Computed values

Q: What does r2SCAN give for V2AlC (P63/mmc) (MAX phase, [2-1-10] shear in the (0001) plane with the other five stress components relaxed)?
A: The distance between the V-Al neighbours that the load stretches most (at 0% shear strain) is 2.723 Å, the distance between the V-Al neighbours that the load stretches most (at 1.4% shear strain) is 2.743 Å, the distance between the V-Al neighbours that the load stretches most (at 3.5% shear strain) is 2.779 Å, the distance between the V-Al neighbours that the load stretches most (at 7% shear strain) is 2.847 Å, the distance between the V-Al neighbours that the load stretches most (at 10.5% shear strain) is 2.931 Å and the distance between the V-Al neighbours that the load stretches most (at 12.2% shear strain) is 2.979 Å.